{"compound": "gaseous Ru(OC6H5)(EtCp)", "method": "ωB97X-D3(BJ)", "dipole moment [D]": 2.80}
{"compound": "Mo", "space_group": "Im-3m", "system": "free-standing 0.91 nm thick (111) film, 10 atomic layers", "method": "r2SCAN", "density of states at the Fermi level [states/(eV atom)]": 0.730}